Computed values

Manganese replacing aluminum (Mn$_\text{Al}$) in AlN (aluminum nitride) (charge +2, spin 1, about C3v symmetry, nucleus: Al with 4 N at 1.86 to 1.98 Å, 3.15 Å from the atom with the most spin, mean of 6 alike) was studied in r2SCAN on HSE06 geometries, where its quadrupole coupling eQVzz/h of ²⁷Al equals 8.27 MHz and its net spin on the atom (in its Voronoi cell) equals 0.007 electrons.
A complex of chlorine replacing oxygen and fluorine replacing oxygen (Cl$_\text{O}$–F$_\text{O}$) in alpha-Al$_{2}$O$_{3}$ (#167) (charge -1, spin 1/2, about C1 symmetry, nucleus: Al with 1 F at 1.80 Å, 2 O at 1.87 to 1.94 Å and 1 Cl at 2.43 Å, part of the defect and with the most spin) was studied in HSE06 (remark: this charge is never the stable one), where its quadrupole coupling eQVzz/h of ²⁷Al equals -8.02 MHz, its field-gradient asymmetry η equals 0.67, its net spin on the atom (in its Voronoi cell) equals 0.256 electrons, its net s spin on the atom (in its PAW sphere) equals 0.003 electrons, its net p spin on the atom (in its PAW sphere) equals 0.109 electrons and its net d spin on the atom (in its PAW sphere) equals 0.023 electrons.